Calculated properties

At the r²SCAN+rVV10 level, a (230)-oriented SnCdNa₂S₄ surface (Pmn2₁, #31) shows an E_surf of 0.33 J m⁻².